compound & space group & method & polycrystalline transverse sound velocity [km/s] & Debye temperature from elastic constants [K] \\
\hline
ordered Au$_2$Zn$_{0.5}$Cd$_{0.5}$SiSe$_4$ & Pm & PET-OMat-S+D3(BJ) (machine-learned potential) & 1.092 & 127.4 \\